DFT results

crystal  space group  case  method  result
Ga3AlIn2As6  P1  -  r2SCAN meta-GGA  lowest optical phonon at the zone centre (negative if imaginary) 55.01 cm⁻¹
ZrBaAsPO8  Cm  -2.4% (001) biaxial strain, out-of-plane dimension fixed  DFT (PBEsol)  lowest optical phonon at the zone centre (negative if imaginary) -63.93 cm⁻¹; mean electronic relative permittivity 3.292; long-wavelength refractive index (mean over directions) 1.814